DFT results

With HSE06+SOC, we obtain for SrSi2 (P4332) an intrinsic carrier concentration at 300 K of 1.2e+19 cm⁻³, an intrinsic carrier concentration at 600 K of 5.7e+19 cm⁻³ and an intrinsic carrier concentration at 900 K of 1.3e+20 cm⁻³.
Calculations on HfSeS (P3m1) with HSE06+SOC yield an intrinsic carrier concentration at 900 K of 5.3e+16 cm⁻³.
Calculations on La2GeI2 (#164) with HSE06+SOC yield an intrinsic carrier concentration at 300 K of 7.1e+14 cm⁻³, an intrinsic carrier concentration at 600 K of 6e+17 cm⁻³ and an intrinsic carrier concentration at 900 K of 7.9e+18 cm⁻³.
Calculations on half-Heusler SnPdHf with HSE06+SOC yield an intrinsic carrier concentration at 300 K of 8.3e+14 cm⁻³, an intrinsic carrier concentration at 600 K of 5.5e+17 cm⁻³ and an intrinsic carrier concentration at 900 K of 6.2e+18 cm⁻³.
Calculations on Ag2SiTe3 (Cmc21) with HSE06+SOC yield an intrinsic carrier concentration at 600 K of 7.4e+14 cm⁻³ and an intrinsic carrier concentration at 900 K of 8.8e+16 cm⁻³.
With HSE06+SOC, we obtain for HfGeTe (P4/nmm) an intrinsic carrier concentration at 300 K of 8.2e+20 cm⁻³, an intrinsic carrier concentration at 600 K of 8.4e+20 cm⁻³ and an intrinsic carrier concentration at 900 K of 8.8e+20 cm⁻³.
Calculations on PbSe3 (P21/m) with r2SCAN+SOC (remark: The undoped crystal's own electrons and holes change the coefficient by 10 μV/K or more up to 10¹⁸ per cm³ at 300 K, up to 10¹⁹ at 600 K and up to 10²⁰ at 900 K, and the second set's often at heavier doping and lower temperature too. Those values hang on the gap, and on giving electrons and holes the same relaxation time. r2SCAN usually makes a gap too narrow. HSE06 gives these bands a gap of 0.39 eV) yield an intrinsic carrier concentration at 300 K of 1.3e+17 cm⁻³, an intrinsic carrier concentration at 600 K of 5.7e+18 cm⁻³ and an intrinsic carrier concentration at 900 K of 3e+19 cm⁻³.
With r2SCAN+SOC, we obtain for RhScSi2 (#62) (remark: The undoped crystal's own electrons and holes change the coefficient by 10 μV/K or more up to 10²¹ per cm³ at 300 K, up to 10²¹ at 600 K and up to 10²¹ at 900 K, and the second set's often at heavier doping and lower temperature too. Those values hang on the overlap, and on giving electrons and holes the same relaxation time. HSE06 gives these bands no gap) an intrinsic carrier concentration at 300 K of 8.4e+20 cm⁻³, an intrinsic carrier concentration at 600 K of 8.8e+20 cm⁻³ and an intrinsic carrier concentration at 900 K of 9.8e+20 cm⁻³.
Calculations on orthorhombic SrPbO3 (Pnma) with r2SCAN+SOC (remark: The undoped crystal's own electrons and holes change the coefficient by 10 μV/K or more up to 10¹⁹ per cm³ at 900 K, and the second set's often at heavier doping and lower temperature too. Those values hang on the gap, and on giving electrons and holes the same relaxation time. r2SCAN usually makes a gap too narrow. HSE06 gives these bands a gap of 1.36 eV) yield an intrinsic carrier concentration at 600 K of 9.8e+15 cm⁻³ and an intrinsic carrier concentration at 900 K of 5e+17 cm⁻³.
With HSE06+SOC, we obtain for GeNb3S6 (P63/mcm) an intrinsic carrier concentration at 300 K of 3.2e+21 cm⁻³, an intrinsic carrier concentration at 600 K of 3.2e+21 cm⁻³ and an intrinsic carrier concentration at 900 K of 3.2e+21 cm⁻³.
Calculations on ScBiAg2Se4 (#10) with HSE06+SOC yield an intrinsic carrier concentration at 600 K of 1.7e+16 cm⁻³ and an intrinsic carrier concentration at 900 K of 4.9e+17 cm⁻³.
Calculations on Rh3DySi2 (#191) with r2SCAN+SOC (remark: The undoped crystal's own electrons and holes change the coefficient by 10 μV/K or more up to 10²¹ per cm³ at 300 K, up to 10²¹ at 600 K and up to 10²¹ at 900 K, and the second set's often at heavier doping and lower temperature too. Those values, of which some even have their sign reversed, hang on the overlap, and on giving electrons and holes the same relaxation time) yield an intrinsic carrier concentration at 300 K of 8.1e+21 cm⁻³, an intrinsic carrier concentration at 600 K of 8.1e+21 cm⁻³ and an intrinsic carrier concentration at 900 K of 8.2e+21 cm⁻³.
With r2SCAN+SOC, we obtain for Pd3NiS4 (#84) (remark: The undoped crystal's own electrons and holes change the coefficient by 10 μV/K or more up to 10¹⁸ per cm³ at 300 K, up to 10²⁰ at 600 K and up to 10²¹ at 900 K, and the second set's often at heavier doping and lower temperature too. Those values, of which some even have their sign reversed, hang on the gap, and on giving electrons and holes the same relaxation time. r2SCAN usually makes a gap too narrow. HSE06 gives these bands a gap of 1.06 eV) an intrinsic carrier concentration at 300 K of 2e+17 cm⁻³, an intrinsic carrier concentration at 600 K of 1.2e+19 cm⁻³ and an intrinsic carrier concentration at 900 K of 6.1e+19 cm⁻³.
Calculations on ZrS2 (#166) with r2SCAN+SOC (remark: The undoped crystal's own electrons and holes change the coefficient by 10 μV/K or more up to 10¹⁸ per cm³ at 900 K, and the second set's often at heavier doping and lower temperature too. Those values hang on the gap, and on giving electrons and holes the same relaxation time. r2SCAN usually makes a gap too narrow. HSE06 gives these bands a gap of 1.58 eV) yield an intrinsic carrier concentration at 600 K of 4.7e+15 cm⁻³ and an intrinsic carrier concentration at 900 K of 2.9e+17 cm⁻³.
Calculations on BiAuNa2 (#63) with r2SCAN+SOC (remark: The undoped crystal's own electrons and holes change the coefficient by 10 μV/K or more up to 10¹⁸ per cm³ at 300 K, up to 10¹⁹ at 600 K and up to 10²⁰ at 900 K, and the second set's often at heavier doping and lower temperature too. Those values hang on the gap, and on giving electrons and holes the same relaxation time. r2SCAN usually makes a gap too narrow. HSE06 gives these bands a gap of 0.39 eV) yield an intrinsic carrier concentration at 300 K of 9.8e+16 cm⁻³, an intrinsic carrier concentration at 600 K of 3.9e+18 cm⁻³ and an intrinsic carrier concentration at 900 K of 1.9e+19 cm⁻³.
Calculations on GaSiTe3 (#162) with r2SCAN+SOC (remark: The undoped crystal's own electrons and holes change the coefficient by 10 μV/K or more up to 10¹⁸ per cm³ at 300 K, up to 10¹⁹ at 600 K and up to 10²⁰ at 900 K, and the second set's often at heavier doping and lower temperature too. Those values, of which some even have their sign reversed, hang on the gap, and on giving electrons and holes the same relaxation time. r2SCAN usually makes a gap too narrow. HSE06 gives these bands a gap of 0.42 eV) yield an intrinsic carrier concentration at 300 K of 5.2e+17 cm⁻³, an intrinsic carrier concentration at 600 K of 9e+18 cm⁻³ and an intrinsic carrier concentration at 900 K of 3.8e+19 cm⁻³.
Calculations on TiAg2BaS4 (#23) with r2SCAN+SOC (remark: The undoped crystal's own electrons and holes change the coefficient by 10 μV/K or more up to 10¹⁸ per cm³ at 600 K and up to 10¹⁹ at 900 K, and the second set's often at heavier doping and lower temperature too. Those values hang on the gap, and on giving electrons and holes the same relaxation time. r2SCAN usually makes a gap too narrow. HSE06 gives these bands a gap of 1.25 eV) yield an intrinsic carrier concentration at 300 K of 2e+14 cm⁻³, an intrinsic carrier concentration at 600 K of 1.9e+17 cm⁻³ and an intrinsic carrier concentration at 900 K of 2.7e+18 cm⁻³.
Calculations on Mg2TiIr5B2 (P4/mbm) with r2SCAN+SOC (remark: The undoped crystal's own electrons and holes change the coefficient by 10 μV/K or more up to 10²¹ per cm³ at 300 K, up to 10²¹ at 600 K and up to 10²¹ at 900 K, and the second set's often at heavier doping and lower temperature too. Those values hang on the overlap, and on giving electrons and holes the same relaxation time. r2SCAN can close a real gap) yield an intrinsic carrier concentration at 300 K of 3.9e+21 cm⁻³, an intrinsic carrier concentration at 600 K of 3.9e+21 cm⁻³ and an intrinsic carrier concentration at 900 K of 3.9e+21 cm⁻³.
Calculations on BiZnBa2Sb (#36) with HSE06+SOC yield an intrinsic carrier concentration at 300 K of 1.5e+16 cm⁻³, an intrinsic carrier concentration at 600 K of 6.6e+17 cm⁻³ and an intrinsic carrier concentration at 900 K of 3.9e+18 cm⁻³.
Calculations on ScHCl (#166) with r2SCAN+SOC (remark: The undoped crystal's own electrons and holes change the coefficient by 10 μV/K or more up to 10²⁰ per cm³ at 300 K, up to 10²¹ at 600 K and up to 10²¹ at 900 K, and the second set's often at heavier doping and lower temperature too. Those values, of which some even have their sign reversed, hang on the overlap, and on giving electrons and holes the same relaxation time. r2SCAN can close a real gap. HSE06 gives these bands no gap) yield an intrinsic carrier concentration at 300 K of 6.9e+20 cm⁻³, an intrinsic carrier concentration at 600 K of 7.4e+20 cm⁻³ and an intrinsic carrier concentration at 900 K of 8.3e+20 cm⁻³.
Calculations on In7Te10 (R32) with r2SCAN+SOC (remark: The undoped crystal's own electrons and holes change the coefficient by 10 μV/K or more up to 10¹⁸ per cm³ at 900 K, and the second set's often at heavier doping and lower temperature too. Those values hang on the gap, and on giving electrons and holes the same relaxation time. r2SCAN usually makes a gap too narrow. In the DFT code and without spin-orbit coupling, HSE06 gives these bands a gap of 1.72 eV) yield an intrinsic carrier concentration at 600 K of 1.4e+15 cm⁻³ and an intrinsic carrier concentration at 900 K of 1.6e+17 cm⁻³.
Calculations on ScBiAg2S4 (#10) with HSE06+SOC yield an intrinsic carrier concentration at 600 K of 4.4e+14 cm⁻³ and an intrinsic carrier concentration at 900 K of 5.2e+16 cm⁻³.
Calculations on Ba3Li4Sb4 (#71) with HSE06+SOC yield an intrinsic carrier concentration at 300 K of 1e+19 cm⁻³, an intrinsic carrier concentration at 600 K of 3.4e+19 cm⁻³ and an intrinsic carrier concentration at 900 K of 6.8e+19 cm⁻³.
With HSE06+SOC, we obtain for NiNb2Se2S4 (#12) an intrinsic carrier concentration at 300 K of 6.4e+20 cm⁻³, an intrinsic carrier concentration at 600 K of 6.6e+20 cm⁻³ and an intrinsic carrier concentration at 900 K of 6.8e+20 cm⁻³.
With HSE06+SOC, we obtain for Ge3Te2Se (#164) an intrinsic carrier concentration at 300 K of 4.4e+15 cm⁻³, an intrinsic carrier concentration at 600 K of 5.4e+17 cm⁻³ and an intrinsic carrier concentration at 900 K of 5e+18 cm⁻³.
With HSE06+SOC, we obtain for monteponite (CdO) an intrinsic carrier concentration at 600 K of 1.5e+16 cm⁻³ and an intrinsic carrier concentration at 900 K of 5e+17 cm⁻³.
With r2SCAN+SOC, we obtain for CaSn2O4 (Imma) an intrinsic carrier concentration at 900 K of 1.4e+15 cm⁻³.
With r2SCAN+SOC, we obtain for Ag8SF6 (#148) (remark: The undoped crystal's own electrons and holes change the coefficient by 10 μV/K or more up to 10¹⁸ per cm³ at 300 K, up to 10²⁰ at 600 K and up to 10²⁰ at 900 K, and the second set's often at heavier doping and lower temperature too. Those values, of which some even have their sign reversed, hang on the gap, and on giving electrons and holes the same relaxation time. r2SCAN usually makes a gap too narrow. HSE06 gives these bands a gap of 1.08 eV) an intrinsic carrier concentration at 300 K of 8.3e+16 cm⁻³, an intrinsic carrier concentration at 600 K of 5.2e+18 cm⁻³ and an intrinsic carrier concentration at 900 K of 2.6e+19 cm⁻³.
Calculations on HfScAgS4 (#74) with HSE06+SOC yield an intrinsic carrier concentration at 900 K of 4.3e+15 cm⁻³.
Calculations on V2PdO6 (#15) with r2SCAN+SOC (remark: The undoped crystal's own electrons and holes change the coefficient by 10 μV/K or more up to 10¹⁸ per cm³ at 600 K and up to 10¹⁹ at 900 K, and the second set's often at heavier doping and lower temperature too. Those values hang on the gap, and on giving electrons and holes the same relaxation time. r2SCAN usually makes a gap too narrow. HSE06 gives these bands a gap of 1.99 eV) yield an intrinsic carrier concentration at 600 K of 1.9e+17 cm⁻³ and an intrinsic carrier concentration at 900 K of 4.9e+18 cm⁻³.
Calculations on orthorhombic inverse perovskite Sr3SiO with HSE06+SOC yield an intrinsic carrier concentration at 600 K of 2.4e+16 cm⁻³ and an intrinsic carrier concentration at 900 K of 5.6e+17 cm⁻³.
With HSE06+SOC, we obtain for Bi6GeSe10 (#166) an intrinsic carrier concentration at 300 K of 5.3e+16 cm⁻³, an intrinsic carrier concentration at 600 K of 1.3e+18 cm⁻³ and an intrinsic carrier concentration at 900 K of 6.8e+18 cm⁻³.